| formula | space group | case | method | result |
|---|---|---|---|---|
| rhombohedral GaZr2N | R-3m, rhombohedral | - | r²SCAN | basal-plane ρλ 16.71 10⁻¹⁶ Ω m²; ρλ along the c-axis 16.20 10⁻¹⁶ Ω m² |
| tetragonal ordered ScAl0.5Ga0.5 | P4/mmm, tetragonal | on the lattice of Sc2ZnGa | r²SCAN | basal-plane ρλ 19.42 10⁻¹⁶ Ω m²; ρλ along the c-axis 19.17 10⁻¹⁶ Ω m² |
| hexagonal TiN | P63/mmc, hexagonal | started as P63/mmc | GGA-PBEsol | basal-plane ρλ 9.503 10⁻¹⁶ Ω m²; ρλ along the c-axis 6.992 10⁻¹⁶ Ω m²; total energy with respect to the NaCl-type structure 144.6 meV/atom |
| tetragonal CoNbSi | P4/nmm, tetragonal | - | GGA-PBEsol | basal-plane ρλ 19.99 10⁻¹⁶ Ω m²; ρλ along the c-axis 25.84 10⁻¹⁶ Ω m²; Poisson's ratio from the Hill-averaged bulk and shear moduli 0.266; longitudinal sound velocity vl (polycrystalline) 7.259 km s⁻¹; transverse sound velocity vt of the polycrystalline aggregate 4.096 km s⁻¹; Debye temperature from elastic constants 574.0 K |
| tetragonal Ir2VMo | P4/mmm, tetragonal | on the lattice of NbVIr2 | GGA-PBEsol | basal-plane ρλ 5.244 10⁻¹⁶ Ω m²; ρλ along the c-axis 9.773 10⁻¹⁶ Ω m² |
| tetragonal GaZn2SrSi | I4mm, tetragonal | - | GGA-PBEsol | basal-plane ρλ 16.38 10⁻¹⁶ Ω m²; ρλ along the c-axis 28.05 10⁻¹⁶ Ω m²; Poisson's ratio from the Hill-averaged bulk and shear moduli 0.203; longitudinal sound velocity vl (polycrystalline) 4.929 km s⁻¹; transverse sound velocity vt of the polycrystalline aggregate 3.008 km s⁻¹; Debye temperature from elastic constants 371.1 K |
| tetragonal InPdHf2 | P4/mmm, tetragonal | on the lattice of Hf2CuIn | GGA-PBEsol | basal-plane ρλ 10.98 10⁻¹⁶ Ω m²; ρλ along the c-axis 13.46 10⁻¹⁶ Ω m² |
| tetragonal AgAuZr2 | P4/mmm, tetragonal | on the lattice of Zr2AuZn | r²SCAN | basal-plane ρλ 5.646 10⁻¹⁶ Ω m²; ρλ along the c-axis 8.669 10⁻¹⁶ Ω m² |
| tetragonal PtTi2 | I4/mmm, tetragonal | - | DFT-LDA | basal-plane ρλ 9.307 10⁻¹⁶ Ω m²; ρλ along the c-axis 13.90 10⁻¹⁶ Ω m² |
| LaSn2 | P-3m1 | - | r²SCAN | basal-plane ρλ 12.16 10⁻¹⁶ Ω m²; ρλ along the c-axis 21.55 10⁻¹⁶ Ω m² |
| tetragonal AgCd2BaGe | I4mm, tetragonal | - | GGA-PBEsol | basal-plane ρλ 18.98 10⁻¹⁶ Ω m²; ρλ along the c-axis 15.80 10⁻¹⁶ Ω m²; Poisson's ratio from the Hill-averaged bulk and shear moduli 0.292; longitudinal sound velocity vl (polycrystalline) 3.534 km s⁻¹; transverse sound velocity vt of the polycrystalline aggregate 1.916 km s⁻¹; Debye temperature from elastic constants 219.4 K |
| rhombohedral Zr2SbS | R3m, rhombohedral | on the lattice of Ti2SbS | GGA-PBEsol | basal-plane ρλ 10.94 10⁻¹⁶ Ω m²; ρλ along the c-axis 11.62 10⁻¹⁶ Ω m² |
| fcc Ca | - | +3% uniaxial strain along [111], other dimensions held | r²SCAN | basal-plane ρλ 12.38 10⁻¹⁶ Ω m²; ρλ along the c-axis 14.11 10⁻¹⁶ Ω m²; elastic strain energy 4.310 meV/atom; stress along the uniaxial loading direction (positive for tension) 1.119 GPa |
| tetragonal CuIr2Hf | I4/mmm, tetragonal | on the lattice of TaIr2Cu | GGA-PBEsol | basal-plane ρλ 9.024 10⁻¹⁶ Ω m²; ρλ along the c-axis 11.49 10⁻¹⁶ Ω m² |
| TiRh2Al | I4/mmm | - | GGA-PBEsol | basal-plane ρλ 87.79 10⁻¹⁶ Ω m²; ρλ along the c-axis 5.514 10⁻¹⁶ Ω m²; Poisson's ratio from the Hill-averaged bulk and shear moduli 0.303; longitudinal sound velocity vl (polycrystalline) 6.419 km s⁻¹; transverse sound velocity vt of the polycrystalline aggregate 3.414 km s⁻¹; Debye temperature from elastic constants 473.0 K |
| TiNbZn2 | P4/mmm | - | r²SCAN | basal-plane ρλ 8.683 10⁻¹⁶ Ω m²; ρλ along the c-axis 17.68 10⁻¹⁶ Ω m² |